r2SCAN+SOC gives tetragonal TiW7 intermetallic (P4/mmm) an electronic density of states near the Fermi level (within about 0.4 eV) of 0.403 states/eV per atom. DFT (PBEsol) predicts that ScNiPt3Au (R3m) has an electronic density of states near the Fermi level (within about 0.4 eV) of 0.713 states/eV per atom, a Hill-averaged shear modulus GH of 84.23 GPa, an E_VRH of 222.5 GPa, a highest zone-center phonon frequency of the computed cell of 330.2 cm⁻¹, a Poisson's ratio (Voigt–Reuss–Hill average) of 0.321 and a polycrystalline P-wave velocity of 4.516 km/s. DFT (PBEsol) predicts that a Cd-for-Mg substitution (Cd_{Mg}) (next to 3 Ir and 5 Rh) in rhombohedral Mg4IrRh3 intermetallic (R-3m) (1 in 16) has an electronic density of states near the Fermi level (within about 0.4 eV) of 0.823 states/eV per atom. DFT (PBEsol) predicts that a Hf-for-Ti substitution (Hf_{Ti}) in tetragonal TiRh3In2 intermetallic (P4/mmm) (1 in 4) has an electronic density of states near the Fermi level (within about 0.4 eV) of 0.586 states/eV per atom. DFT (PBEsol) gives Ag substituting for Nb in Nb3S4 (P63/m) (1 in 12) an electronic density of states near the Fermi level (within about 0.4 eV) of 0.412 states/eV per atom. DFT-LDA predicts that a neutral Sn antisite on the Ni site (Sn_{Ni}) in Cu3Au-type Ni3Sn (32-atom cell) has an electronic density of states near the Fermi level (within about 0.4 eV) of 0.569 states/eV per atom. rSCAN gives a Pb-for-Ge substitution (Pb_{Ge}) in hexagonal Al1 C2 Ge1 Mo4 (P-6m2) (1 in 4) an electronic density of states near the Fermi level (within about 0.4 eV) of 0.567 states/eV per atom. rVV10 predicts that an As-for-Si substitution (As_{Si}) in tetragonal Co3Si (cobalt silicide) (I4/mmm) (1 in 8) has an electronic density of states near the Fermi level (within about 0.4 eV) of 1.318 states/eV per atom, a spin polarization near the Fermi level of -13.33 %, a net spin magnetisation per cell of 17.56 μB and a largest local magnetic moment (spin contribution) of 1.084 μB. TM predicts that Pt3TeS5 (Cm) has an electronic density of states near the Fermi level (within about 0.4 eV) of 0.170 states/eV per atom. HSE06 hybrid DFT gives a Hf-for-vanadium substitution (Hf_{V}) in A15 V3Pt (Pm-3n) (16.7% Hf) an electronic density of states near the Fermi level (within about 0.4 eV) of 0.708 states/eV per atom. r2SCAN meta-GGA gives orthorhombic HfZr2Ti3Sn3 intermetallic (Amm2) an electronic density of states near the Fermi level (within about 0.4 eV) of 0.665 states/eV per atom and an energy relative to the composition-weighted average of ZrTiSn and HfTiSn in their P-62m forms of 0.320 meV atom⁻¹. r2SCAN+SOC gives In substituting for Ga in RhCoZnGa (F-43m) (1 in 8) an electronic density of states near the Fermi level (within about 0.4 eV) of 0.499 states/eV per atom. DFT (PBEsol) gives trigonal TiPdGe (titanium palladium germanide) (P31m) an electronic density of states near the Fermi level (within about 0.4 eV) of 0.637 states/eV per atom. r2SCAN+SOC gives a neutral Si monovacancy (V_{Si}) (next to 6 Cu, 2 Hf and 1 Ti) in monoclinic Hf2TiCu4Si4 (hafnium titanium copper silicide) (C2/m) (33-atom cell) an electronic density of states near the Fermi level (within about 0.4 eV) of 0.447 states/eV per atom. mBEEF predicts that a Pb-for-Sb substitution (Pb_{Sb}) in rhombohedral SrZn3Sb3 (strontium zinc antimonide) (R-3) (1 in 12) has an electronic density of states near the Fermi level (within about 0.4 eV) of 0.350 states/eV per atom. DFT (PBEsol) gives a Cu-for-Ni substitution (Cu_{Ni}) (9-fold site) in trigonal MgScNi intermetallic (P31m) (1 in 9) an electronic density of states near the Fermi level (within about 0.4 eV) of 0.847 states/eV per atom. r2SCAN meta-GGA gives a neutral Ti monovacancy (V_{Ti}) in tetragonal TiTaCu intermetallic (P4/nmm) (24-atom cell) an electronic density of states near the Fermi level (within about 0.4 eV) of 0.901 states/eV per atom. DFT (PBEsol) predicts that cubic NbNi3Se4 (niobium nickel selenide) (P-43m) (remark: doubtful: the moment doesn't fit the electron count, so bands are partly filled on this k-mesh) has an electronic density of states near the Fermi level (within about 0.4 eV) of 0.861 states/eV per atom, a spin polarization near the Fermi level of -1.42 % and a largest local magnetic moment (spin contribution) of 0.073 μB. DFT (PBEsol) gives rhombohedral Na3Pt10Si5 (sodium platinum silicide) (R32) an electronic density of states near the Fermi level (within about 0.4 eV) of 0.355 states/eV per atom. r2SCAN meta-GGA gives hexagonal TiRuSi (titanium ruthenium silicide) (P-62m) (remark: doubtful: the average over energy may be far from the value at the Fermi level itself, and can even change the other way) an electronic density of states near the Fermi level (within about 0.4 eV) of 0.628 states/eV per atom. r2SCAN meta-GGA predicts that Ag substituting for Ru in RuZnSn4 (I4/mcm) (1 in 4) has an electronic density of states near the Fermi level (within about 0.4 eV) of 0.401 states/eV per atom. DFT (PBEsol) predicts that a Li-for-Au substitution (Li_{Au}) in rhombohedral La6Ir2CoAu intermetallic (R3) (1 in 4) has an electronic density of states near the Fermi level (within about 0.4 eV) of 0.810 states/eV per atom. vdW-DF3-opt2 predicts that orthorhombic Mg2RhIn3 intermetallic (Pmma) has an electronic density of states near the Fermi level (within about 0.4 eV) of 0.349 states/eV per atom. OFR2 predicts that Ga substituting for In in CuInSn2 (P4/mmm) (12.5% Ga) (remark: doubtful: the k-mesh, or the interpolation on it, may be too coarse) has an electronic density of states near the Fermi level (within about 0.4 eV) of 0.388 states/eV per atom. rev-vdW-DF2 predicts that a neutral Pt antisite on the Rh site (Pt_{Rh}) in tetragonal RhPt intermetallic (I4_1/amd) (32-atom cell) has an electronic density of states near the Fermi level (within about 0.4 eV) of 1.589 states/eV per atom. HSE06+D3(BJ) predicts that a Ru-for-Ta substitution (Ru_{Ta}) in monoclinic Ta2PdS6 (tantalum palladium sulfide) (C2/m) (1 in 6) has an electronic density of states near the Fermi level (within about 0.4 eV) of 0.114 states/eV per atom. SCAN+rVV10 gives a Mn-for-Ni substitution (Mn_{Ni}) in cubic WNiAl2 intermetallic (Fm-3m) (12.5% Mn) an electronic density of states near the Fermi level (within about 0.4 eV) of 0.722 states/eV per atom, a spin polarization near the Fermi level of -1.43 % and a largest local magnetic moment (spin contribution) of 3.106 μB. DFT-LDA predicts that tetragonal Ir4Pd5 intermetallic (I4/mmm) has an electronic density of states near the Fermi level (within about 0.4 eV) of 1.426 states/eV per atom. DFT (PBEsol) gives a neutral Zr monovacancy (V_{Zr}) in tetragonal ordered Hf0.5Zr0.5CuSn2 (P4mm) (32-atom cell) an electronic density of states near the Fermi level (within about 0.4 eV) of 0.429 states/eV per atom. DFT-LDA gives rock-salt CdO (remark: doubtful: the average over energy may be far from the value at the Fermi level itself, and can even change the other way) an electronic density of states near the Fermi level (within about 0.4 eV) of 0.280 states/eV per atom. GAM predicts that rhombohedral SrMgNiGa intermetallic (R3m) has an electronic density of states near the Fermi level (within about 0.4 eV) of 0.662 states/eV per atom. PBEsol+D3(BJ) gives Sb substituting for Ge in GeSi7 (R-3m) (under +0.8% of biaxial strain in the (0001) plane ({111} on the underlying cubic axes), 1 in 4) an electronic density of states near the Fermi level (within about 0.4 eV) of 0.451 states/eV per atom.